According to r²SCAN, V substituting for Mn in TiMnO4 (I-4m2) (1 in 5) has a net spin moment of the cell of 13 μB and a largest spin moment on one atom of 3.033 μB. According to PET-OMat-S (machine-learned potential), the Mg_Rh defect in TiRh3 (#221) (site fraction 1/24) has a substitution energy of 0.39 eV. According to HSE, a nanosheet of ZnIn2S4 (remark: doubtful) has an ionization potential of 4.27 eV. At the SCAN level, the H_i^0 defect in GeSi4C2 (#8) (42-atom supercell, referenced to the pure elements) (remark: doubtful: it includes the strain energy of another functional's geometry) shows a formation energy of 0.39 eV. At the r²SCAN level, the (10-11) surface of Co4Cu (R-3m) (4.2 Å film) shows a surface energy of 2.45 J/m². At the HISS level, the (010) Al5NAs4 surface (#8) (7.7 Å thick layer) shows a calculated smallest direct gap of 2.281 eV. At the r2SCAN+D3(BJ)-ATM+SOC level, the (010) Ru2PtCuAl2 surface (#65) (12.6 Å thick layer) shows a surface energy of 2.74 J/m². At the HSE level, the Sb_Se defect in PbB2Se4 (#97) (site fraction 1/16) (remark: doubtful: it includes the strain energy of another functional's geometry) shows a substitution energy of 2.54 eV. According to r²SCAN, the Na_K defect in KTiF2Cl2 (#123) (site fraction 1/4) has a lattice constant a of 3.918 Å, a lattice constant c of 8.172 Å, a mean distance from the doped site to its 8 nearest neighbours of 3.151 Å and a change in volume per atom of -0.727 %. According to r²SCAN, Se substituting for Sb (site 2 of 3) in Ga6P2AsSb3 (P3m1) (1 in 9) has a lattice constant a of 4.135 Å, a lattice constant c of 20.18 Å, a mean distance from the doped site to its 4 nearest neighbours of 2.563 Å and a change in volume per atom of -0.090 %. According to r²SCAN, the (110) ordered AlP0.5Sb0.5 surface (#122) (8.2 Å thick layer) has an electron affinity of 4.18 eV. At the GGA-PBEsol level, a (11-20) surface slab of La2Rh (ca. 8 Å thick, outermost lanthanum exchanged for cerium) shows a density of states within about 0.2 eV of the Fermi level of 3.147 states/eV per atom, a spin polarisation near the Fermi level of 60.44 % and a largest spin moment on one atom of 0.861 μB.